Calculated properties

Crystal  System  Theory  Remark  Result
amorphous phase of In-Ga-Zn-O with 1:1:4 cation stoichiometry  Zn atom (bonded to 5 O; 3.92 Å from the defect) at an O vacancy holding one H (charge +1; as H on metal; the missing O was bonded to 1 Ga and 2 Zn; nearest metals Ga at 1.8 Å, Zn at 2.1 Å, Zn at 2.8 Å, Zn at 3.2 Å and Zn at 3.3 Å)  r²SCAN  such values missed their lab check; a learned potential made the glass  nuclear quadrupole coupling constant C_Q of ⁶⁷Zn -28.2 MHz; quadrupolar asymmetry 0.32
low-density amorphous InGaZnO4 (4.75 g/cm³)  Zn atom (bonded to 4 O; 2.57 Å from the defect) at interstitial H (charge -1; as a hydroxyl; nearest metals Zn at 2.6 Å, Zn at 2.7 Å, In at 3.0 Å, Ga at 3.5 Å and In at 3.8 Å)  HSE06 on r2SCAN geometries  such values missed their lab check; a learned potential made the glass; the structure isn't a minimum in HSE06; metals trap two of the electrons, and in HSE06 such forms are almost never as stable as charge +1; includes a lasting rearrangement of the glass; the sign means little, as η is near 1  nuclear quadrupole coupling constant C_Q of ⁶⁷Zn 22.0 MHz
amorphous gallium-zinc oxide (1:1 Ga:Zn)  Zn atom (bonded to 4 O; 3.89 Å from the defect) at an O vacancy holding one H (charge +1; as H on metal; the missing O was bonded to 1 Ga and 3 Zn; nearest metals Zn at 1.7 Å, Zn at 2.0 Å, Ga at 2.1 Å, Zn at 2.9 Å and Ga at 3.4 Å)  LAK on r2SCAN geometries  such values missed their lab check; a learned potential made the glass  nuclear quadrupole coupling constant C_Q of ⁶⁷Zn 24.2 MHz
amorphous gallium-zinc oxide (1:5 Ga:Zn)  Zn atom (with a share of the trapped electrons; neighbours O at 2.02, 2.03 and 2.11 Å; nearest metal Zn at 2.51 Å; 1.54 Å from the defect) at an O vacancy (charge 0; the missing O was bonded to 1 Ga and 3 Zn; nearest metals Zn at 1.5 Å, Zn at 1.6 Å, Zn at 1.6 Å, Ga at 2.6 Å and Zn at 3.2 Å)  LAK on r2SCAN geometries  such values missed their lab check; a learned potential made the glass  nuclear quadrupole coupling constant C_Q of ⁶⁷Zn -10.9 MHz; quadrupolar asymmetry 0.62
amorphous indium-zinc oxide (1:2 In:Zn)  Zn atom (bonded to 4 O; to 5 O without the defect; 2.68 Å from the defect) at an O vacancy holding one H (charge +1; as H on metal; the missing O was bonded to 3 In and 2 Zn; nearest metals Zn at 1.9 Å, In at 2.1 Å, In at 2.5 Å, In at 2.7 Å and Zn at 2.7 Å)  LAK on r2SCAN geometries  such values missed their lab check; a learned potential made the glass  nuclear quadrupole coupling constant C_Q of ⁶⁷Zn 10.1 MHz
amorphous In-Zn oxide (In:Zn = 1:3)  Zn atom (bonded to 4 O at 1.91 to 1.97 Å), defect-free, quenched sample 7  HSE06 on r2SCAN geometries  such values missed their lab check; a learned potential made the glass  nuclear quadrupole coupling constant C_Q of ⁶⁷Zn -16.2 MHz
amorphous phase of In-Ga-Zn-O with 5:1:6 cation stoichiometry  Zn atom (bonded to 5 O; 3.96 Å from the defect) at an O vacancy holding two H (charge +2; as one H on metal and a hydroxyl; the missing O was bonded to 4 Zn; nearest metals Zn at 1.9 Å, Zn at 1.9 Å, Zn at 2.0 Å, Zn at 2.0 Å and Ga at 3.6 Å)  HSE06 on r2SCAN geometries  such values missed their lab check; a learned potential made the glass; the sign means little, as η is near 1  nuclear quadrupole coupling constant C_Q of ⁶⁷Zn 14.0 MHz
amorphous gallium-zinc oxide (1:2 Ga:Zn)  Zn atom (bonded to 4 O at 1.92 to 2.08 Å), defect-free, melt-quenched sample 3  HSE06 on r2SCAN geometries  such values missed their lab check; a learned potential made the glass  nuclear quadrupole coupling constant C_Q of ⁶⁷Zn 20.4 MHz
amorphous phase of In-Ga-Zn-O with 1:4:1 cation stoichiometry  Zn atom (bonded to 5 O; 3.51 Å from the defect) at an O vacancy holding one H (charge -1; as H on metal; the missing O was bonded to 2 Ga and 1 Zn; nearest metals Ga at 1.5 Å, Ga at 1.5 Å, Zn at 2.1 Å, Zn at 3.5 Å and Zn at 3.6 Å)  LAK on r2SCAN geometries  such values missed their lab check; a learned potential made the glass; metals trap two of the electrons, and in HSE06 such forms are almost never as stable as charge +1  nuclear quadrupole coupling constant C_Q of ⁶⁷Zn 22.7 MHz
amorphous In-Ga-Zn oxide (In:Ga:Zn = 1:3:6)  Zn atom (bonded to 4 O at 1.96 to 2.09 Å), defect-free, quenched sample 6  r²SCAN  such values missed their lab check; a learned potential made the glass  nuclear quadrupole coupling constant C_Q of ⁶⁷Zn 47.2 MHz; quadrupolar asymmetry 0.31
amorphous In-Zn oxide (In:Zn = 1:5)  Zn atom (bonded to 4 O; 2.61 Å from the defect) at an O vacancy holding two H (charge +2; as one H on metal and a hydroxyl; the missing O was bonded to 2 In and 2 Zn; nearest metals Zn at 1.8 Å, In at 2.4 Å, In at 2.4 Å, Zn at 2.8 Å and Zn at 3.6 Å)  r²SCAN  such values missed their lab check; a learned potential made the glass  nuclear quadrupole coupling constant C_Q of ⁶⁷Zn -22.3 MHz; quadrupolar asymmetry 0.42
amorphous indium-zinc oxide (1:1 In:Zn)  Zn atom (bonded to 4 O at 1.97 to 2.08 Å), defect-free, melt-quenched sample 6  r²SCAN  such values missed their lab check; a learned potential made the glass  nuclear quadrupole coupling constant C_Q of ⁶⁷Zn 31.2 MHz; quadrupolar asymmetry 0.57